Simulation summary

We ran scalar-relativistic Hartree-Fock on a free pair of neutral neon and phosphorus atoms (lowest potential curve found, separated-atom asymptote set to zero) (remark: not checked against measurements) and found that its interaction energy at a separation of 0.35 Å is 999.7 eV, its interaction energy at a separation of 0.4 Å is 721.4 eV, its interaction energy at a separation of 0.45 Å is 542.1 eV, its interaction energy at a separation of 0.5 Å is 422.7 eV, its interaction energy at a separation of 0.6 Å is 263.5 eV and its interaction energy at a separation of 0.7 Å is 151.1 eV. We ran scalar-relativistic PBE0 on an isolated pair of neutral Ca and Hf atoms (lowest electronic state found, relative to the separate atoms) (remark: not checked against measurements; lacks spin-orbit coupling, which matters here) and found that its interaction energy at a separation of 1.6 Å is 12.44 eV, its interaction energy at a separation of 1.8 Å is 5.802 eV, its interaction energy at a separation of 2 Å is 2.722 eV, its interaction energy at a separation of 2.2 Å is 1.356 eV, its interaction energy at a separation of 2.4 Å is 0.497 eV and its interaction energy at a separation of 2.6 Å is -0.069 eV. When a free pair of neutral sodium and copper atoms (lowest potential curve found, separated-atom asymptote set to zero) is calculated with scalar-relativistic r2SCAN (remark: not checked against measurements), the interaction energy at a separation of 1.6 Å is 2.377 eV, the interaction energy at a separation of 1.8 Å is 0.204 eV, the interaction energy at a separation of 2 Å is -0.880 eV and the interaction energy at a separation of 2.2 Å is -1.401 eV. We ran scalar-relativistic r2SCAN on an isolated pair of neutral K and Pb atoms (lowest electronic state found, relative to the separate atoms) (remark: not checked against measurements) and found that its interaction energy at a separation of 0.3 Å is 8956.5 eV, its interaction energy at a separation of 0.35 Å is 6040.8 eV, its interaction energy at a separation of 0.4 Å is 4184.6 eV, its interaction energy at a separation of 0.45 Å is 2973.8 eV, its interaction energy at a separation of 0.5 Å is 2174.8 eV and its interaction energy at a separation of 0.6 Å is 1243.6 eV. We ran scalar-relativistic PBE0 on a free pair of neutral zinc and tin atoms (lowest potential curve found, separated-atom asymptote set to zero) (remark: not checked against measurements) and found that its interaction energy at a separation of 1.3 Å is 42.72 eV, its interaction energy at a separation of 1.4 Å is 27.62 eV, its interaction energy at a separation of 1.5 Å is 17.92 eV, its interaction energy at a separation of 1.6 Å is 11.58 eV, its interaction energy at a separation of 1.8 Å is 4.537 eV and its interaction energy at a separation of 2 Å is 1.364 eV. When a free pair of neutral magnesium and iron atoms (lowest potential curve found, separated-atom asymptote set to zero) is calculated with scalar-relativistic LDA (remark: not checked against measurements), the interaction energy at a separation of 1 Å is 53.24 eV, the interaction energy at a separation of 1.1 Å is 33.19 eV, the interaction energy at a separation of 1.2 Å is 21.01 eV, the interaction energy at a separation of 1.3 Å is 13.50 eV, the interaction energy at a separation of 1.4 Å is 8.848 eV and the interaction energy at a separation of 1.5 Å is 5.861 eV. We ran scalar-relativistic ωB97M-V on an isolated Ne⁰–Ne⁰ atom pair (lowest potential curve found, separated-atom asymptote set to zero) (remark: the same calculation in r2SCAN missed its lab check on noble gases' repulsion below 80 eV) and found that its interaction energy at a separation of 0.1 Å is 7649.0 eV, its interaction energy at a separation of 0.125 Å is 5367.0 eV, its interaction energy at a separation of 0.15 Å is 3961.0 eV, its interaction energy at a separation of 0.2 Å is 2396.3 eV, its interaction energy at a separation of 0.25 Å is 1570.4 eV and its interaction energy at a separation of 0.3 Å is 1061.6 eV. We ran scalar-relativistic LDA on a free pair of neutral sodium and osmium atoms (lowest potential curve found, separated-atom asymptote set to zero) (remark: not checked against measurements; lacks spin-orbit coupling, which matters here) and found that its interaction energy at a separation of 0.9 Å is 147.5 eV, its interaction energy at a separation of 1 Å is 93.73 eV, its interaction energy at a separation of 1.1 Å is 59.30 eV, its interaction energy at a separation of 1.2 Å is 37.63 eV, its interaction energy at a separation of 1.3 Å is 23.80 eV and its interaction energy at a separation of 1.4 Å is 14.99 eV. We ran scalar-relativistic MP2 on a free pair of neutral argon and indium atoms (lowest potential curve found, separated-atom asymptote set to zero) (remark: not checked against measurements) and found that its interaction energy at a separation of 2.2 Å is 1.963 eV, its interaction energy at a separation of 2.4 Å is 0.994 eV, its interaction energy at a separation of 2.6 Å is 0.484 eV, its interaction energy at a separation of 2.8 Å is 0.216 eV, its interaction energy at a separation of 3 Å is 0.078 eV and its interaction energy at a separation of 3.25 Å is 0.000 eV. We ran scalar-relativistic r2SCAN on a free pair of neutral helium and bismuth atoms (lowest potential curve found, separated-atom asymptote set to zero) (remark: not checked against measurements) and found that its interaction energy at a separation of 0.35 Å is 779.7 eV, its interaction energy at a separation of 0.4 Å is 554.2 eV, its interaction energy at a separation of 0.45 Å is 403.3 eV and its interaction energy at a separation of 0.5 Å is 300.2 eV. We ran scalar-relativistic PBE0 on an isolated pair of neutral Cl and Ga atoms (lowest electronic state found, relative to the separate atoms) (remark: not checked against measurements) and found that its interaction energy at a separation of 0.5 Å is 1028.2 eV, its interaction energy at a separation of 0.6 Å is 561.7 eV, its interaction energy at a separation of 0.7 Å is 316.1 eV, its interaction energy at a separation of 0.8 Å is 189.7 eV, its interaction energy at a separation of 0.9 Å is 119.9 eV and its interaction energy at a separation of 1 Å is 77.85 eV. We ran scalar-relativistic MP2 on a free pair of neutral lanthanum and mercury atoms (lowest potential curve found, separated-atom asymptote set to zero) (remark: not checked against measurements) and found that its interaction energy at a separation of 1.6 Å is 30.93 eV, its interaction energy at a separation of 1.8 Å is 14.76 eV, its interaction energy at a separation of 2 Å is 6.981 eV, its interaction energy at a separation of 2.2 Å is 3.138 eV, its interaction energy at a separation of 2.4 Å is 1.228 eV and its interaction energy at a separation of 2.6 Å is 0.326 eV. When a free pair of neutral magnesium and hafnium atoms (lowest potential curve found, separated-atom asymptote set to zero) is calculated with scalar-relativistic ωB97M-V (remark: not checked against measurements; lacks spin-orbit coupling, which matters here), the interaction energy at a separation of 1.5 Å is 16.48 eV, the interaction energy at a separation of 1.6 Å is 11.97 eV, the interaction energy at a separation of 1.8 Å is 6.759 eV, the interaction energy at a separation of 2 Å is 3.764 eV, the interaction energy at a separation of 2.2 Å is 1.848 eV and the interaction energy at a separation of 2.4 Å is 0.773 eV. When a free pair of neutral indium and lutetium atoms (lowest potential curve found, separated-atom asymptote set to zero) is calculated with scalar-relativistic LDA (remark: not checked against measurements), the interaction energy at a separation of 1.5 Å is 31.59 eV, the interaction energy at a separation of 1.6 Å is 21.09 eV, the interaction energy at a separation of 1.8 Å is 9.091 eV, the interaction energy at a separation of 2 Å is 3.228 eV, the interaction energy at a separation of 2.2 Å is 0.262 eV and the interaction energy at a separation of 2.4 Å is -1.212 eV. When a free pair of neutral krypton and lutetium atoms (lowest potential curve found, separated-atom asymptote set to zero) is calculated with scalar-relativistic LDA (remark: not checked against measurements), the interaction energy at a separation of 3.75 Å is -0.089 eV. We ran scalar-relativistic Hartree-Fock on an isolated pair of neutral Rb and Nb atoms (lowest electronic state found, relative to the separate atoms) (remark: not checked against measurements) and found that its interaction energy at a separation of 1.3 Å is 64.93 eV, its interaction energy at a separation of 1.4 Å is 44.93 eV, its interaction energy at a separation of 1.5 Å is 31.43 eV, its interaction energy at a separation of 1.6 Å is 22.15 eV, its interaction energy at a separation of 1.8 Å is 11.21 eV and its interaction energy at a separation of 2 Å is 5.846 eV. We ran scalar-relativistic ωB97M-V on a free pair of neutral nitrogen and scandium atoms (lowest potential curve found, separated-atom asymptote set to zero) (remark: not checked against measurements) and found that its interaction energy at a separation of 0.35 Å is 943.5 eV, its interaction energy at a separation of 0.4 Å is 684.5 eV, its interaction energy at a separation of 0.45 Å is 512.0 eV, its interaction energy at a separation of 0.6 Å is 216.3 eV, its interaction energy at a separation of 0.7 Å is 119.2 eV and its interaction energy at a separation of 0.8 Å is 65.06 eV. We ran scalar-relativistic LDA on a free pair of neutral krypton and platinum atoms (lowest potential curve found, separated-atom asymptote set to zero) (remark: not checked against measurements; lacks spin-orbit coupling, which matters here) and found that its interaction energy at a separation of 1.8 Å is 3.341 eV, its interaction energy at a separation of 2 Å is 0.068 eV, its interaction energy at a separation of 2.2 Å is -0.847 eV, its interaction energy at a separation of 2.4 Å is -0.867 eV and its interaction energy at a separation of 2.6 Å is -0.617 eV. We ran scalar-relativistic CCSD(T) on a free pair of neutral krypton and osmium atoms (lowest potential curve found, separated-atom asymptote set to zero) (remark: not checked against measurements; lacks spin-orbit coupling, which matters here) and found that its interaction energy at a separation of 3.25 Å is 0.103 eV. When a free pair of neutral beryllium and yttrium atoms (lowest potential curve found, separated-atom asymptote set to zero) is calculated with scalar-relativistic Hartree-Fock (remark: not checked against measurements), the interaction energy at a separation of 0.1 Å is 10734.8 eV, the interaction energy at a separation of 0.125 Å is 7414.7 eV, the interaction energy at a separation of 0.15 Å is 5357.8 eV, the interaction energy at a separation of 0.2 Å is 3104.2 eV, the interaction energy at a separation of 0.25 Å is 2007.1 eV and the interaction energy at a separation of 0.3 Å is 1391.0 eV. We ran scalar-relativistic CCSD(T) on a free pair of neutral magnesium and cesium atoms (lowest potential curve found, separated-atom asymptote set to zero) (remark: not checked against measurements) and found that its interaction energy at a separation of 1.8 Å is 10.92 eV, its interaction energy at a separation of 2 Å is 6.524 eV, its interaction energy at a separation of 2.2 Å is 4.141 eV, its interaction energy at a separation of 2.4 Å is 2.750 eV, its interaction energy at a separation of 2.6 Å is 1.881 eV and its interaction energy at a separation of 2.8 Å is 1.276 eV. When an isolated pair of neutral F and As atoms (lowest electronic state found, relative to the separate atoms) is calculated with scalar-relativistic PBE0 (remark: not checked against measurements), the interaction energy at a separation of 0.45 Å is 816.5 eV, the interaction energy at a separation of 0.5 Å is 599.1 eV, the interaction energy at a separation of 0.6 Å is 343.0 eV, the interaction energy at a separation of 0.7 Å is 207.2 eV, the interaction energy at a separation of 0.8 Å is 122.0 eV and the interaction energy at a separation of 0.9 Å is 69.18 eV. When a free pair of neutral lithium and antimony atoms (lowest potential curve found, separated-atom asymptote set to zero) is calculated with scalar-relativistic r2SCAN (remark: not checked against measurements), the interaction energy at a separation of 1.4 Å is 8.239 eV, the interaction energy at a separation of 1.5 Å is 5.998 eV, the interaction energy at a separation of 1.6 Å is 3.968 eV, the interaction energy at a separation of 1.8 Å is 1.349 eV, the interaction energy at a separation of 2 Å is -0.138 eV and the interaction energy at a separation of 2.2 Å is -1.079 eV. We ran scalar-relativistic MP2 on a free pair of neutral sulfur and chromium atoms (lowest potential curve found, separated-atom asymptote set to zero) (remark: not checked against measurements) and found that its interaction energy at a separation of 0.2 Å is 7414.5 eV, its interaction energy at a separation of 0.25 Å is 4752.8 eV, its interaction energy at a separation of 0.3 Å is 3121.0 eV, its interaction energy at a separation of 0.35 Å is 2119.8 eV, its interaction energy at a separation of 0.4 Å is 1496.1 eV and its interaction energy at a separation of 0.45 Å is 1083.6 eV. We ran scalar-relativistic Hartree-Fock on a free pair of neutral lutetium and tungsten atoms (lowest potential curve found, separated-atom asymptote set to zero) (remark: not checked against measurements) and found that its interaction energy at a separation of 0.4 Å is 9980.4 eV, its interaction energy at a separation of 0.45 Å is 6949.0 eV, its interaction energy at a separation of 0.5 Å is 4899.6 eV, its interaction energy at a separation of 0.6 Å is 2498.3 eV, its interaction energy at a separation of 0.7 Å is 1333.0 eV and its interaction energy at a separation of 0.8 Å is 752.5 eV. We ran scalar-relativistic ωB97M-V on a free pair of neutral fluorine and iodine atoms (lowest potential curve found, separated-atom asymptote set to zero) (remark: not checked against measurements) and found that its interaction energy at a separation of 0.5 Å is 936.0 eV, its interaction energy at a separation of 0.6 Å is 533.0 eV, its interaction energy at a separation of 0.7 Å is 324.6 eV, its interaction energy at a separation of 0.8 Å is 204.0 eV, its interaction energy at a separation of 0.9 Å is 126.0 eV and its interaction energy at a separation of 1 Å is 75.24 eV. We ran scalar-relativistic r2SCAN on an isolated pair of neutral Si and Cr atoms (lowest electronic state found, relative to the separate atoms) (remark: not checked against measurements) and found that its interaction energy at a separation of 1.6 Å is 2.917 eV, its interaction energy at a separation of 1.8 Å is 0.025 eV and its interaction energy at a separation of 2 Å is -1.167 eV. When a free pair of neutral neon and selenium atoms (lowest potential curve found, separated-atom asymptote set to zero) is calculated with scalar-relativistic CCSD(T) (remark: not checked against measurements), the interaction energy at a separation of 2.8 Å is 0.095 eV and the interaction energy at a separation of 3 Å is 0.044 eV. We ran scalar-relativistic Hartree-Fock on an isolated pair of neutral B and Zr atoms (lowest electronic state found, relative to the separate atoms) (remark: not checked against measurements) and found that its interaction energy at a separation of 0.4 Å is 853.4 eV, its interaction energy at a separation of 0.45 Å is 618.7 eV, its interaction energy at a separation of 0.5 Å is 459.7 eV, its interaction energy at a separation of 0.6 Å is 269.9 eV, its interaction energy at a separation of 0.7 Å is 165.6 eV and its interaction energy at a separation of 0.8 Å is 101.7 eV. When a free pair of neutral oxygen and zirconium atoms (lowest potential curve found, separated-atom asymptote set to zero) is calculated with scalar-relativistic LDA (remark: not checked against measurements), the interaction energy at a separation of 0.45 Å is 891.2 eV, the interaction energy at a separation of 0.5 Å is 662.4 eV, the interaction energy at a separation of 0.6 Å is 378.8 eV, the interaction energy at a separation of 0.7 Å is 214.4 eV, the interaction energy at a separation of 0.8 Å is 118.9 eV and the interaction energy at a separation of 0.9 Å is 64.74 eV. When an isolated pair of neutral Ca and Hg atoms (lowest electronic state found, relative to the separate atoms) is calculated with scalar-relativistic Hartree-Fock (remark: not checked against measurements), the interaction energy at a separation of 0.3 Å is 9133.3 eV, the interaction energy at a separation of 0.35 Å is 6146.3 eV, the interaction energy at a separation of 0.4 Å is 4244.1 eV, the interaction energy at a separation of 0.45 Å is 3004.7 eV, the interaction energy at a separation of 0.5 Å is 2186.2 eV and the interaction energy at a separation of 0.6 Å is 1238.4 eV. We ran scalar-relativistic LDA on a free pair of neutral helium and argon atoms (lowest potential curve found, separated-atom asymptote set to zero) (remark: the same calculation in r2SCAN missed its lab check on noble gases' repulsion below 80 eV) and found that its interaction energy at a separation of 0.25 Å is 620.5 eV, its interaction energy at a separation of 0.3 Å is 437.8 eV, its interaction energy at a separation of 0.35 Å is 315.4 eV, its interaction energy at a separation of 0.4 Å is 230.4 eV, its interaction energy at a separation of 0.45 Å is 170.5 eV and its interaction energy at a separation of 0.5 Å is 128.0 eV.